{"compound": "PbSrTi2O6", "space_group": "P4mm, No. 99", "system": "-1.5% uniaxial strain along [110]", "method": "WC", "strain energy [meV/atom]": 2.303, "uniaxial tensile stress (negative in compression) [GPa]": -4.024}
{"compound": "C15 LaNi2", "system": "+1% biaxial strain in the (111) plane", "method": "MACE-MPA-0 (machine-learned potential)", "strain energy [meV/atom]": 1.433, "average in-plane normal stress (+ tensile, − compressive) [GPa]": 1.368}
{"compound": "MgZn3O4", "space_group": "Amm2", "system": "-2% uniaxial strain along [010]", "method": "DFT-PBE", "strain energy [meV/atom]": 2.000, "uniaxial tensile stress (negative in compression) [GPa]": -2.180}
{"compound": "SnO", "space_group": "Pmn21, No. 31", "system": "+2.4% biaxial strain in the (010) plane, other dimensions held", "method": "rVV10", "strain energy [meV/atom]": 4.755, "average in-plane normal stress (+ tensile, − compressive) [GPa]": 1.503}
{"compound": "ordered In0.625Ga0.375P0.375Sb0.625", "space_group": "Pm, No. 6", "system": "-1.2% biaxial strain in the (100) plane", "method": "DFT-r2SCAN", "strain energy [meV/atom]": 2.630, "average in-plane normal stress (+ tensile, − compressive) [GPa]": -1.185}
{"compound": "hcp Co", "space_group": "P63/mmc, No. 194", "system": "-0.8% biaxial strain in the (0001) plane", "method": "MEAM (force field)", "strain energy [meV/atom]": 1.678, "average in-plane normal stress (+ tensile, − compressive) [GPa]": -3.107}
{"compound": "ZnSnO3", "space_group": "C2/m", "system": "-1% uniaxial strain along [010]", "method": "rigid-ion Morse (force field)", "strain energy [meV/atom]": 0.921, "uniaxial tensile stress (negative in compression) [GPa]": -2.440}
{"compound": "ordered Hf0.25Zr0.75O2", "space_group": "Amm2, No. 38", "system": "+3% biaxial strain in the (010) plane, other dimensions held", "method": "PET-OMat-S (machine-learned potential)", "strain energy [meV/atom]": 20.42, "average in-plane normal stress (+ tensile, − compressive) [GPa]": 8.420}
{"compound": "rock-salt TaC", "space_group": "Fm-3m, No. 225", "system": "+1% uniaxial strain along [111]", "method": "PET-MAD-S 1.6 (machine-learned potential)", "strain energy [meV/atom]": 0.786, "uniaxial tensile stress (negative in compression) [GPa]": 2.331}
{"compound": "TiSiC2", "space_group": "P63mc, No. 186", "system": "-1.5% biaxial strain in the (0001) plane", "method": "DFT-PBEsol", "strain energy [meV/atom]": 7.105, "average in-plane normal stress (+ tensile, − compressive) [GPa]": -6.507}
{"compound": "β-Sn3N4", "space_group": "P63/m, No. 176", "system": "-1.5% uniaxial strain along [0001]", "method": "CHGNet 0.3.0+D3(BJ) (machine-learned potential)", "strain energy [meV/atom]": 1.088, "uniaxial tensile stress (negative in compression) [GPa]": -1.261}
{"compound": "MoSe2", "system": "sheet, -0.5% biaxial strain in its plane", "method": "RPBE", "strain energy [meV/atom]": 0.644, "average in-plane stress σ2D (+ tensile, − compressive) [N/m]": -0.641}